Simulation summary

When an ordered monolayer of the thiol C12H26S (R-SH → RS* + ½ H2, R = dodecyl) on clean Cu(111) is calculated with optB88-vdW on rev-vdW-DF2 geometries (remark: this kind of calculation missed its lab check; without the metal adatoms that real thiolates bind), the coverage Γ of lowest E per molecule (tested at 3.64, 4.55 and 5.21) is 3.64 molecules/nm².

We ran HSE06 on r2SCAN geometries on an O atom (bonded to 2 In and 1 Ga at 1.83 to 2.15 Å) in amorphous In-Ga-Zn oxide (In:Ga:Zn = 2:1:1) (defect-free, quenched sample 6) (remark: such values missed their lab check; a learned potential made the glass) and found that its nuclear quadrupole coupling constant C_Q of ¹⁷O is 4.19 MHz.

When a free-standing (001) slab of nonpolar orthorhombic (Pbcn) ZrO2 with 6 cation layers (1 adsorbed H2O per face per 28 Å² surface unit cell, indices based on a 5.0 × 5.6 × 5.2 Å unit cell) is calculated with one-shot HSE06 on r2SCAN+rVV10 orbitals and geometries (remark: this method missed its lab check; the Pbcn crystal isn't quite a minimum; it may have no barrier to the lower form; sensitive to the arrangement of H; only metastable; the k-mesh can miss a band edge), the ionization energy from the bulk VBM averaged over both surfaces is 7.47 eV.

When N on Si's site next to Zn on Si's site in diamond cubic Si (Fd-3m) (in its lowest form at each charge) is calculated with hybrid DFT (HSE06), the V_rel (q = -1, E_F = VBM) is -19.7 Å³, the relaxation volume in charge state -1 with the Fermi level at the conduction band minimum is -16.8 Å³, the dΔE_f/dε for (001) in-plane biaxial strain (positive in tension), q = -1, ε_F = 0 at the VBM is 151 meV/%, the rate of change of the formation energy with uniaxial-stress tensile strain along [110], q = -1, Fermi energy at the valence band edge, lowest value over orientations is 49 meV/% and the max ∂E_form/∂ε for [110] uniaxial stress, tension positive, maximum taken over orientations, charge state q = -1, ε_F = VBM is 92 meV/%.

When the gas-phase ion-pair formation e⁻ + Co(O)H2 → CoH2⁺ (rearranged) + O⁻ + e⁻ is calculated with r2SCAN-D4//ωB97X-D3(BJ) (remark: not checked against measurements; the double hybrid and the other functionals disagree; a species has a lower, rearranged form; the neutral has a lower form), the thermodynamic energy threshold E_thr at 0 K is 10.05 eV.

When a •Si≡O3 center with Cl added close to the SiO2/4H-SiC{0001} interface (4.6 Å into the amorphous SiO2 from interface 1, the Si face (0001) of 4H-SiC against SiO2) is calculated with hybrid DFT (HSE06) (remark: one site in one model; the site was built around H, so may be tight; a lower structure may be missing; not checked against measurements), the passivation reaction energy referenced to Cl2 molecules, with the Fermi level at midgap of 4H-SiC (negative = exothermic) is -2.84 eV and the passivation reaction energy (negative if exothermic) from HCl, releasing 1/2 H2 (Fermi level at mid-gap of 4H-SiC) is -1.86 eV.

When an O atom (bonded to 1 In, 1 Ga and 1 Zn; 1.74 Å from the defect) at interstitial H (charge +1; as a hydroxyl; nearest metals Ga at 2.4 Å, In at 2.4 Å, In at 2.7 Å, Zn at 2.8 Å and Zn at 3.0 Å) in amorphous In-Ga-Zn oxide (In:Ga:Zn = 2:1:2) is calculated with HSE06 on r2SCAN geometries (remark: such values missed their lab check; a learned potential made the glass), the nuclear quadrupole coupling constant C_Q of ¹⁷O is -4.56 MHz.

We ran r2SCAN+rVV10//rev-vdW-DF2 on CH3C(CH2)OH(ads) → CH3C(CH)OH(ads) + H(ads) on Si-terminated CoSi2(111) (remark: not checked against measurements) and found that its reaction energy relative to isolated adsorbed species, without coadsorbate interactions is -0.42 eV.

We ran r2SCAN with HSE06 band edges on Re on C's site in 4H-SiC (P63mc) (on the 2a site with 4 Si neighbours at a mean 1.89 Å) and found that its 0–0 transition energy for hole capture starting from charge state 0 is 1.93 eV, its Franck–Condon relaxation energy on hole trapping by the 0 charge state is 0.38 eV, its average phonon energy ⟨ħω⟩ for hole trapping at a defect of charge 0 is 70 meV, its Huang–Rhys factor (lower bound) for hole capture in the 0 charge state is 5.4, its ΔE_b (classical, nonradiative hole capture, q = 0) is 1.60 eV and its full width at half maximum of the emission band at 300 K for hole capture at charge 0 is 0.41 eV.

We ran hybrid DFT (HSE06) on F_i in IGZO (P2/m, No. 10) (Ga and Zn ordered in rows, charge 0, spin 1/2, about Cs symmetry, nucleus: F with 2 Zn at 1.93 Å and 1 Ga at 2.03 Å, part of the defect, 2.31 Å from the atom with the most spin) (remark: in a test radical the isotropic part was over 25% off the all-electron value) and found that its ¹⁹F hyperfine A-tensor eigenvalue with the smallest absolute value is 36.3 MHz, its ¹⁹F principal hyperfine coupling constant (intermediate in magnitude) is 36.4 MHz, its largest-magnitude principal value of the ¹⁹F hyperfine tensor is 209 MHz and its core contribution to the ¹⁹F Fermi-contact hyperfine coupling is -37.7 MHz.

We ran r2SCAN + T-matrix and Boltzmann transport on Ni_i in periclase (magnesium oxide) (neutral charge state) (remark: this method missed its lab check; rough, as an atom is too loosely held to be harmonic) and found that its critical defect concentration for a 10% drop in κ_L at 300 K is 1.2e+19 cm^-3 and its critical defect concentration for a 50% drop in κ_L at 300 K is 1.5e+20 cm^-3.

When Co_i diffusion in zinc blende SiGe (an ordered alloy, path: the lowest for long-range travel, charge +1) is calculated with DFT-PBEsol (remark: a rival form or path lies close; not checked against measurements), the lowest eigenvalue of the saddle-point elastic dipole tensor relative to the orientation-averaged ground state (positive for lattice expansion) is -1.1 eV, the ΔP_2 (ΔP_1 ≤ ΔP_2 ≤ ΔP_3), principal values of the saddle-point elastic dipole minus the orientation-averaged ground-state dipole, positive = expansive is -1.1 eV and the largest eigenvalue of ΔP_ij = P_ij(saddle) − ⟨P_ij(ground state)⟩ averaged over orientations (positive for lattice expansion) is 2.8 eV.

When the gas-phase reaction Al(C2H5)2Cp → AlCp + CH3CH2CH2CH3 is calculated with optB88-vdW//PBE0-D3(BJ) (remark: not checked against measurements), the reaction enthalpy Δ_rH at T = 298 K is 11.4 kJ/mol.

When the gas-phase dissociative ionization e⁻ + TiCpBr2 → TiCpBr + Br⁺ + 2 e⁻ is calculated with B2GP-PLYP-D3(BJ)//ωB97X-D3(BJ) (remark: not checked against measurements), the thermodynamic energy threshold E_thr at 0 K is 15.52 eV.

When gaseous Ge(OEt)4 (name: tetraethoxygermane) is calculated with B2GP-PLYP-D3(BJ)//ωB97X-D3(BJ) (remark: not checked against measurements; the ion is at best metastable), the EA_ad is -0.14 eV and the vertical electron detachment energy of the anion is 1.92 eV.

When an O atom (in C4O4W; bonded to C; O-C 1.17 Å) of reacted W(CO)6 (split into C4O4W (on Ir and O) and 2 × CO (on Ir)) on (111) surface of iridium with 25% of its fcc hollows occupied by oxygen in a 2×2 superstructure (at a coverage of 0.98/nm²) is calculated with PBEsol ΔSCF on r2SCAN+rVV10 geometries (remark: its lab check passed, but had no case like this; other products may be lower), the O 1s binding energy (referenced to the Fermi level, calibrated to one measured line) is 530.81 eV.